First-principles data

formula; space group; method; result
Y₂CuAu₃; P4mm, no. 99; DFT (r2SCAN); "avg. Bader vol. (Y) 14.3 Å3; avg. Bader vol. (Cu) 17.8 Å3; avg. Bader vol. (Au) 24.8 Å3"
PbS2; Pnnm; r²SCAN+rVV10; "avg. Bader vol. (Pb) 25.7 Å3; avg. Bader vol. (S) 28.4 Å3"
CsLiTeI6; P312; r²SCAN+rVV10; "avg. Bader vol. (Cs) 40.7 Å3; avg. Bader vol. (Li) 4.0 Å3; avg. Bader vol. (Te) 23.2 Å3; avg. Bader vol. (I) 51.7 Å3"
GdPdIn₂; Cmcm, no. 63; DFT (r2SCAN); "avg. Bader vol. (Gd) 19.4 Å3; avg. Bader vol. (Pd) 23.0 Å3; avg. Bader vol. (In) 23.4 Å3"
Co5PtS8; F-43m; DFT (r2SCAN); "avg. Bader vol. (Co) 9.8 Å3; avg. Bader vol. (Pt) 21.1 Å3; avg. Bader vol. (S) 17.8 Å3"
Ti2Mo3Si4; P21/c; DFT (r2SCAN); "avg. Bader vol. (Ti) 10.7 Å3; avg. Bader vol. (Mo) 15.5 Å3; avg. Bader vol. (Si) 16.0 Å3"
GaSe2; P-1; r²SCAN+rVV10; "avg. Bader vol. (Ga) 14.5 Å3; avg. Bader vol. (Se) 31.6 Å3"
Cu₂CrTi₃S₈; R-3m, no. 166; DFT (r2SCAN); "avg. Bader vol. (Cu) 13.3 Å3; avg. Bader vol. (Cr) 9.7 Å3; avg. Bader vol. (Ti) 9.0 Å3; avg. Bader vol. (S) 22.9 Å3"